HSE gives a Mg-on-Ba substitution in tetragonal perovskite barium titanate (remark: the perfect host is probably unstable at 0 K; this charge state isn't settled) a distance from the Mg atom to its nearest neighbour, O (charge +4) of 2.01 Å and a displacement of the Mg atom from the lattice site (charge +4) of 0.84 Å.